First-principles data

[r²SCAN] zinc telluride (F-43m), interstitial Frank partial, partial with b = 1/3⟨111⟩ bounding a (111) stacking fault, ξ ∥ ⟨110⟩, lowest-energy core of those found, dipole supercell with cores 22 Å apart (remark: not checked against measurements): d_min(Zn-Te) at the Zn core = 2.58 angstrom, maximum Zn–Te bond length at the Zn core = 2.80 angstrom, d(Zn-Zn) at the Zn core = 2.35 angstrom